First-principles data

InGaS2Se (space group Cmc21, #36), -1.5% uniaxial deformation along [010]; HSE06+D3(BJ); calculated min. direct gap 2.539 eV; strain-induced change in total energy 0.726 meV per atom; uniaxial stress (tension positive) -0.732 GPa
ordered Hf0.5Ti0.5O2 (space group Pmc21, #26); SCAN0; calculated min. direct gap 5.789 eV